Calculated properties

formula, space group, system, theory, remark, result, measured
trigonal Fe2Pb, No. 164, -, GGA-PBEsol, -, mass per unit volume 11.71 g/cm³; average nearest-neighbor distance 2.635 Å; lattice parameter a 4.402 Å; unit-cell parameter c 5.388 Å; avg. NN distance at the Pb site (8 neighbors) 2.689 Å, -
PtRh5Al6, Cmmm, -, r²SCAN, -, mass per unit volume 8.992 g/cm³; average nearest-neighbor distance 2.578 Å; lattice parameter a 4.145 Å; unit-cell edge length b 12.44 Å; unit-cell parameter c 6.243 Å; avg. NN distance at the Rh site (8 neighbors) 2.590 Å, -
rhombohedral TiZrSnS6, No. 148, "R-3 ordering, 100% unlike pairs", r²SCAN+rVV10, -, mass per unit volume 3.791 g/cm³; average nearest-neighbor distance 2.476 Å; lattice parameter a 6.229 Å; unit-cell parameter c 35.21 Å, -
Ti8NiCu3, P4/mmm, -, r²SCAN, -, mass per unit volume 5.824 g/cm³; average nearest-neighbor distance 2.666 Å; lattice parameter a 2.941 Å; unit-cell parameter c 20.84 Å; avg. NN distance at the Cu site (12 neighbors) 2.773 Å, -
rhombohedral cadmium metasilicate (CdSiO3), No. 148, -, HSE, -, mass per unit volume 6.036 g/cm³; average nearest-neighbor distance 1.865 Å; lattice parameter a 4.878 Å; unit-cell parameter c 15.10 Å; avg. NN distance at the Si site (6 neighbors) 1.802 Å, "CdSiO3 (monoclinic, P21/c): density 5.1 g/cm³ (298 K)"
hexagonal WTa3Te8, No. 187, -, r²SCAN+rVV10, -, mass per unit volume 8.889 g/cm³; average nearest-neighbor distance 2.781 Å; lattice parameter a 3.653 Å; unit-cell parameter c 28.25 Å; avg. NN distance at the Te site (3 neighbors) 2.781 Å, -
tetragonal YZr2Al4, No. 139, -, r²SCAN, -, mass per unit volume 4.370 g/cm³; average nearest-neighbor distance 2.814 Å; lattice parameter a 7.054 Å; unit-cell parameter c 5.792 Å; avg. NN distance at the Zr site (10 neighbors) 2.933 Å, -
cubic WInCl6, No. 216, -, r²SCAN, -, mass per unit volume 3.649 g/cm³; average nearest-neighbor distance 2.468 Å; lattice parameter a 9.763 Å; avg. NN distance at the In site (12 neighbors) 3.454 Å, -
Fe6PtPdIr2, P4mm, -, GGA-PBEsol, not the ground state, mass per unit volume 13.52 g/cm³; average nearest-neighbor distance 2.544 Å; lattice parameter a 2.684 Å; unit-cell parameter c 17.40 Å; avg. NN distance at the Ir site (12 neighbors) 2.621 Å, -
Pd4Ag2Au3, Immm, -, r²SCAN, -, mass per unit volume 13.97 g/cm³; average nearest-neighbor distance 2.823 Å; lattice parameter a 4.003 Å; unit-cell edge length b 8.525 Å; unit-cell parameter c 8.587 Å; avg. NN distance at the Au site (12 neighbors) 2.846 Å, -
orthorhombic K3TaSeTe3, No. 36, "Cm ordering, 39% unlike pairs", HSE, -, mass per unit volume 4.066 g/cm³; average nearest-neighbor distance 2.852 Å; lattice parameter a 12.87 Å; unit-cell edge length b 11.16 Å; unit-cell parameter c 8.643 Å, -
trigonal mercury(II) sulfide (HgS), No. 156, -, r²SCAN, -, mass per unit volume 7.413 g/cm³; average nearest-neighbor distance 2.566 Å; lattice parameter a 4.193 Å; unit-cell parameter c 27.38 Å; avg. NN distance at the Hg site (4 neighbors) 2.567 Å, "HgS (α (cinnabar), P3121): density 8.187 g/cm³"
orthorhombic Mg3HfTi2Ag6, No. 65, -, r²SCAN, -, mass per unit volume 7.652 g/cm³; average nearest-neighbor distance 2.860 Å; lattice parameter a 4.372 Å; unit-cell edge length b 13.10 Å; unit-cell parameter c 7.534 Å; mean radius of the first coordination shell around the silver site 3.030 Å, -
orthorhombic ordered Hf0.5Ti1.5Si, No. 42, -, r²SCAN, -, mass per unit volume 6.444 g/cm³; average nearest-neighbor distance 2.609 Å; lattice parameter a 4.989 Å; unit-cell edge length b 8.924 Å; unit-cell parameter c 8.757 Å; avg. NN distance at the Hf site (15 neighbors) 3.034 Å, -
monoclinic Sc2TiC2, No. 12, -, r²SCAN, -, mass per unit volume 3.685 g/cm³; average nearest-neighbor distance 2.136 Å; lattice parameter a 10.35 Å; unit-cell edge length b 4.669 Å; unit-cell parameter c 6.479 Å; conventional unit cell angle β 111.3 °, -
tetragonal ordered SnS0.25Se0.75, No. 123, -, GGA-PBEsol, -, mass per unit volume 6.011 g/cm³; average nearest-neighbor distance 2.919 Å; lattice parameter a 4.173 Å; unit-cell parameter c 11.80 Å; avg. NN distance at the Sn site (6 neighbors) 2.951 Å, -
tetragonal TiW7, No. 123, -, r²SCAN, -, mass per unit volume 17.44 g/cm³; average nearest-neighbor distance 2.742 Å; lattice parameter a 4.480 Å; unit-cell parameter c 6.333 Å; avg. NN distance at the Ti site (8 neighbors) 2.746 Å, -
tetragonal Ni5CuGa4, No. 123, -, GGA-PBEsol, doubtful, mass per unit volume 8.998 g/cm³, -
trigonal SnW2S8, No. 164, -, r²SCAN+D3(BJ), -, mass per unit volume 4.312 g/cm³; average nearest-neighbor distance 2.215 Å; lattice parameter a 7.107 Å; unit-cell parameter c 6.540 Å; mean radius of the first coordination shell around the sulfur site 2.359 Å, -
cubic TaF3Cl, No. 221, -, r²SCAN, -, mass per unit volume 6.842 g/cm³; average nearest-neighbor distance 2.192 Å; lattice parameter a 4.048 Å; avg. NN distance at the Ta site (6 neighbors) 2.024 Å, -
NaLi3PtO4, P1, Cm order with 38% unlike pairs, r²SCAN, -, mass per unit volume 4.920 g/cm³; average nearest-neighbor distance 1.950 Å, -
rhombohedral Ba2SrIn3Si3H3, No. 146, -, HSE, -, mass per unit volume 4.847 g/cm³; average nearest-neighbor distance 2.292 Å; lattice parameter a 7.719 Å; unit-cell parameter c 15.82 Å; avg. NN distance at the Si site (3 neighbors) 2.637 Å, -
tetragonal ReNi2Pd2Cu3, No. 99, -, GGA-PBEsol, -, mass per unit volume 11.90 g/cm³; average nearest-neighbor distance 2.504 Å; lattice parameter a 3.780 Å; unit-cell parameter c 6.909 Å; avg. NN distance at the Re site (12 neighbors) 2.602 Å, -
orthorhombic Hf4CN3, No. 65, -, r²SCAN, -, mass per unit volume 13.60 g/cm³; average nearest-neighbor distance 2.260 Å; lattice parameter a 6.430 Å; unit-cell edge length b 9.083 Å; unit-cell parameter c 3.212 Å; avg. NN distance at the Hf site (6 neighbors) 2.272 Å, -
orthorhombic Mo3Rh4Ir, No. 35, -, r²SCAN, -, mass per unit volume 12.81 g/cm³; average nearest-neighbor distance 2.662 Å; lattice parameter a 5.410 Å; unit-cell edge length b 7.744 Å; unit-cell parameter c 5.519 Å; avg. NN distance at the Ir site (12 neighbors) 2.738 Å, -
tetragonal Rb2NbBr2I4, No. 139, -, r²SCAN, -, mass per unit volume 4.344 g/cm³; average nearest-neighbor distance 2.972 Å; lattice parameter a 8.258 Å; unit-cell parameter c 10.44 Å; avg. NN distance at the Rb site (12 neighbors) 3.988 Å, -
hexagonal UPtGe, No. 189, -, GGA-PBEsol, -, mass per unit volume 14.69 g/cm³; average nearest-neighbor distance 2.745 Å; lattice parameter a 6.977 Å; unit-cell parameter c 4.068 Å; avg. NN distance at the Ge site (4 neighbors) 2.672 Å, -
Mo3Pt5, Cmmm, -, r²SCAN, -, mass per unit volume 17.23 g/cm³; average nearest-neighbor distance 2.727 Å; lattice parameter a 7.779 Å; unit-cell edge length b 8.127 Å; unit-cell parameter c 3.852 Å; minimum nearest-neighbour distance for Pt 2.737 Å, -
TaMnNiRh, I-4m2, -, GGA-PBEsol, -, mass per unit volume 12.54 g/cm³; average nearest-neighbor distance 2.640 Å; lattice parameter a 3.733 Å; unit-cell parameter c 7.556 Å; avg. NN distance at the Ni site (12 neighbors) 2.650 Å, -
hexagonal Ca2AgHgAs2, No. 187, -, r²SCAN, -, mass per unit volume 6.361 g/cm³; average nearest-neighbor distance 2.871 Å; lattice parameter a 4.638 Å; unit-cell parameter c 7.547 Å; avg. NN distance at the Hg site (3 neighbors) 2.678 Å, -
tetragonal HgRhSi2, No. 129, -, r²SCAN, -, mass per unit volume 9.083 g/cm³; average nearest-neighbor distance 2.525 Å; lattice parameter a 3.677 Å; unit-cell parameter c 9.728 Å; avg. NN distance at the Hg site (13 neighbors) 3.038 Å, -
tetragonal La5OsSe4, No. 87, -, r²SCAN, -, mass per unit volume 6.872 g/cm³; average nearest-neighbor distance 2.908 Å; lattice parameter a 9.625 Å; unit-cell parameter c 6.264 Å; avg. NN distance at the Os site (6 neighbors) 2.893 Å, -